First-principles data

* Zn2SiGeSe6 (R3): optPBE-vdW average volume per atom 23.5 Å^3/atom